According to harmonic transition-state theory on r2SCAN+rVV10//rev-vdW-DF2, the dissociation of adsorbed CHCOH into adsorbed CCOH and H on Rh(211) (remark: the same calculation in rev-vdW-DF2 missed its lab check on barriers; the slab's lower magnetic state isn't used) has a log10 of the forward rate constant in s⁻¹ at 200 °C of 10.5, a log10 of the forward rate constant in s⁻¹ at 300 °C of 11.0, a log10 of the forward rate constant in s⁻¹ at 400 °C of 11.4, a log10 k_b (s⁻¹ per site, unit coverages) at 300 °C of 7.6 and a log10 of the reactive sticking probability at 300 °C of 0.0. According to a collision-limit estimate on r2SCAN-D4//PBE0-D3(BJ), the gas-phase reaction NbI → Nb + I (remark: not checked against measurements; spin-orbit coupling is treated only roughly) has a log10(k∞,max/s⁻¹) at 200 °C of -18.4, a log10(k∞,max/s⁻¹) at 300 °C of -12.7 and a log10(k∞,max/s⁻¹) at 400 °C of -8.7. According to CCSD(T)//ωB97X-D3(BJ), dissociative electron attachment to gas-phase TiCl₂(OH)₂ yielding TiCl(OH)₂⁻ + Cl (remark: not checked against measurements; some of this molecule's thresholds have a large triples correction; a ground state's spin is unsure) has a 0 K thermochemical threshold energy of 3.54 eV. According to one-shot HSE06 on r2SCAN+rVV10 orbitals and geometries, a free-standing (101) film of 4 cation layers cut from polar orthorhombic (Pca21) ZrO2 (polar axis c, with 1 × (OH⁻ added on the positive face and H⁺ added on the negative face) per 37 Å² cell) (remark: not checked against measurements; sensitive to the arrangement of H) has a change in ionization potential relative to the bare film (from the bulk VBM, averaged over both surfaces) of 0.12 eV. According to r2SCAN+rVV10//rev-vdW-DF2, the C₂H₅ adsorbate on Pt(111) (remark: the same calculation in rev-vdW-DF2 missed its lab check) has a formation energy (reference species: CH₄(g), H₂(g)) of 0.66 eV. At the LAK on r2SCAN geometries level, a Ga atom (bonded to 4 O at 1.78 to 1.92 Å) in low-density a-InGaZnO₄ (ρ = 4.75 g/cm³) (defect-free, quenched sample 5) (remark: such values missed their lab check; a learned potential made the glass) shows a ⁷¹Ga quadrupolar coupling constant C_Q of -21.6 MHz. According to r2SCAN+rVV10, the reaction Si-CH3 + CH3OH → Si-OCH3 + CH4 of one molecule with one Si-CH3 bond in organosilica glass (SiCOH) with Si:CH3 = 3:2 (model composition Si₂₇C₁₈O₄₅H₅₄) (at the bond with the lowest transition state found) (remark: barely checked against measurements; the glass is a bond-switching model; probably about 0.2 eV too low, to judge by coupled cluster on molecules) has an activation energy relative to the molecule's lowest-energy state next to the bond of 2.00 eV. At the ωB97M(2)//PBE0-D3(BJ) level, the gas-phase reaction Li(dmap) + H2O → Li(OH) + Hdmap (dmap: 1-dimethylamino-2-propoxo) (remark: not checked against measurements; the saddle lies below the separated products; the reactants first form a complex; the barrier from the reactants' complex may be much higher) shows a one-step barrier height in enthalpy at 298 K with respect to the free reactants of -83.9 kJ mol⁻¹. According to DFT-PBEsol, rocksalt MgO with 1 Mg replaced by Be in a supercell of 16 formula units ((001) film clamped to the lattice of VN, space group Cm, pseudocubic axes a ≤ b) (remark: not checked against measurements; includes local shifts around the defects) has an average polar displacement of Mg along a of 0.009 Å, a b component of the average Mg polar displacement of 0.009 Å, a mean Mg polar displacement along the c axis of 0.023 Å and an ionic polarization calculated from formal charges of 9.1 μC cm⁻². According to ωB97M-V//ωB97X-D3(BJ), the gas-phase dissociation ScH(NHMe)2⁻ → ScH(NHMe) + NHMe⁻ (remark: not checked against measurements) has an energy of dissociation at 0 K of 3.83 eV. According to DFT-r2SCAN, an O atom (bonded to 3 In and 1 Ga; 2.38 Å from the defect) at an O vacancy holding two H (charge +2; as one H on metal and a hydroxyl; the missing O was bonded to 1 In and 2 Ga; nearest metals Ga at 1.7 Å, Ga at 2.2 Å, In at 2.4 Å, In at 3.2 Å and Ga at 3.4 Å) in In-Ga-O in the amorphous phase (In:Ga at. ratio 3:1) (remark: such values missed their lab check; a learned potential made the glass; includes a lasting rearrangement of the glass) has a ¹⁷O quadrupolar coupling constant C_Q of -2.93 MHz and an electric-field-gradient (EFG) asymmetry η of 0.42. According to r2SCAN+rVV10, HfCp2Cl2 adsorbed on amorphous Si3N4 with 4.3 NH2 and 4.3 NH per nm² (coverage 0.86 per nm², intact) (remark: not checked against measurements; one small patch, and a learned potential made the glass; the surface is metastable, as it has a lower form) has a binding energy to the surface (negative if bound) of -0.95 eV. According to rev-vdW-DF2, SiH₂Cl/NiSi(111) (Ni/Si termination, Cp precoverage 1.9 nm⁻²) (1.54 nm² cell) has a shortest Si(adsorbate)–Si(surface) bond length of 2.35 Å, a length of the longest Si-H bond within the adsorbed species of 1.50 Å and a Si-Cl bond length of the adsorbed species of 2.11 Å. According to LAK, a MIM capacitor stack with an amorphous SiO₂ dielectric, W(110) electrodes and 1.8 added O atoms per nm² (interface 2) (remark: one small model of the interface; the same calculation in HSE06 failed its lab check on electron barriers) has a hole barrier height from the Fermi level to the oxide VBM of 3.88 eV. According to harmonic transition-state theory on rev-vdW-DF2, the dissociation of adsorbed CH₂C(CH₂)CH₂O into adsorbed CH₂C(CH)CH₂O and H on Ru(10-15) (remark: this method missed its lab check on barriers) has a log10 of the forward rate constant in s⁻¹ at 200 °C of 7.9, a log10 of the forward rate constant in s⁻¹ at 300 °C of 8.8, a log10 of the forward rate constant in s⁻¹ at 400 °C of 9.4 and a log10 k_b (s⁻¹ per site, unit coverages) at 300 °C of 6.8. According to ωB97M-V/SMD//B3LYP-D4 with no outer waters, aqueous [Ga(C2H3O2)(H2O)5]²⁺ (octahedral, singlet, ligand bound by 1 carboxyl O; ligand, in any protonation state: acetate) has an E(HOMO) of -10.883 eV, an E_LUMO (possibly a diffuse state) of 0.236 eV, a continuum-model energy of solvation of -949.3 kJ mol⁻¹ and a dipole moment about the center of mass of 11.11 D. At the ωB97M-V/C-PCM//B3LYP-D4 level, the aqueous-phase oxidation of Ge(OH)₂F-SiH₃ (a model cluster for SiGe) with H₂O₂ at the Ge-Si bond (3 further explicit waters, etchant at 1 mol/L, multistep oxidation) (remark: this method missed its lab check; the change with temperature is unreliable; ωB97M-V's barriers for Ge and SiGe are far above those from measured etch rates) shows a log10 of the Eyring rate constant per bond (s⁻¹) at 80 °C and 1 M etchant of -1.5. At the r2SCAN+rVV10 level, wurtzite-type Al₀.₇₅Sc₀.₂₅N with boron substituted on 2.08% of the cation sites (stress-free, one quasi-random Al35Sc12BN48 cell) shows a v_L along c at constant D of 9.36 km s⁻¹. According to ωB97X-D3(BJ), the transition state of the gas-phase ligand exchange Cu(iPr-amd) + Al(CH3)2Cl → CuCl + Al(iPr-amd)(CH3)2 (singlet path, step 2 of 2; iPr-amd: N,N'-diisopropylacetamidinate) has a copper–nitrogen distance for the bond that the reaction cleaves of 1.91 Å, a Cu-N MBO (bond broken on reaction) of 0.56, an aluminum–chlorine distance for the bond that the reaction cleaves of 4.01 Å, an Al-Cl MBO (bond broken on reaction) of 0.00, a copper–chlorine distance for the bond that the reaction forms of 2.10 Å and a Mayer bond order of the new Cu–Cl bond made by the reaction of 0.98. At the scalar-relativistic ωB97M-V level, a single gas-phase pair of neutral Nb and Bi atoms (lowest electronic state found, relative to the separate atoms) (remark: not checked against measurements; lacks spin-orbit coupling, which matters here) shows an interatomic potential at 1.8 Å of 11.10 eV, an interatomic potential at 2 Å of 3.358 eV, an interatomic potential at 2.2 Å of -0.255 eV and an interatomic potential at 2.4 Å of -1.593 eV. According to DFT-r2SCAN, Pt on Si's site in diamond cubic Si in Fd-3m (in its lowest form at each charge) (remark: the spin is unsure) has a ΔV_rel (q = -1, E_F = E_V) of -1.8 Å3, a relaxation volume of the defect with charge -1, electron chemical potential at the CBM of 1.1 Å3, a minimum dE_f/dε over defect orientations for biaxial tensile strain in the (001) plane, q = -1, E_F at the VBM of -104 meV/%, a largest (most positive) strain derivative of the formation energy among defect orientations, (001) biaxial tension, charge state -1, Fermi level at the valence band maximum of 73 meV/%, a strain derivative of the defect formation energy for uniaxial stress along [110] (tensile strain positive), charge state -1, E_F at the VBM, minimum over defect orientations of -95 meV/% and a max. dE_f/dε over orientations (uniaxial stress ∥ [110], tensile ε > 0, q = -1, E_F = E_VBM) of 34 meV/%. According to r2SCAN+rVV10, a vacuum-separated Hf₀.₅Zr₀.₅O₂ (100) slab containing 6 cation planes and constructed from the non-centrosymmetric orthorhombic structure (space group Pca2_1) (polar axis c, Hf and Zr in alternate planes, with 1 HCl taken up on each face per 26 Å² cell) (remark: not checked against measurements) has a polar displacement at the film center normalized to the bulk value (along the bulk polar direction) of 92 %, an in-plane cation–anion polar displacement magnitude δ_∥ at the film center of 0.267 Å and a polar displacement Δz (cation minus anion) in the central layers of the slab, toward the positive surface of 0.006 Å. At the r2SCAN+rVV10 level, the etch step (*GeH)(*Si)2SiF + HF(g) → (*GeH)(*Si)SiF2 + *SiH (HF breaking the Si-Si back bond) on dimerized Si₀.₅Ge₀.₅(100)-(2×1) with all dimer atoms singly capped by hydrogen (at the Si that starts bonded to F at 1.62, Si at 2.35, Si at 2.36 and Ge at 2.46 Å, whose 2.36 Å bond breaks, 1.22 nm² cell) (remark: one random arrangement of the alloy) shows a change in outward dipole moment per cell from the initial surface to the transition state of -0.09 e Å, a Hirshfeld charge of the reacting F in the TS of -0.14 e, a Hirshfeld charge of the reacting H in the TS of 0.04 e and a shift in the cell's outward dipole moment in the adsorbed-product state, referenced to the surface before the step of -0.09 e Å. At the scalar-relativistic Hartree-Fock level, an isolated pair of neutral Tc and Ir atoms (lowest electronic state found, spin-unrestricted) (remark: unlike r2SCAN's) shows a number of spin-up minus spin-down electrons with the atoms 1.1 Å apart of 6 and a number of spin-up minus spin-down electrons with the atoms 1.8 Å apart of 4.